Simulation summary

formula	space group	theory	result
Cd8Te7Se	F-43m	r²SCAN+rVV10	avg. Bader charge (Cd) 0.63 e; avg. Bader charge (Te) -0.61 e; avg. Bader charge (Se) -0.81 e
CuAg₉	Cmmm	r2SCAN	avg. Bader charge (Cu) 0.13 e; avg. Bader charge (Ag) -0.01 e